We ran PBEsol with ACBN0's U's on sulvanite (Cu3S4V) and found that its ⟨U_p⟩ (ACBN0, most electronegative anion) is 1.5 eV.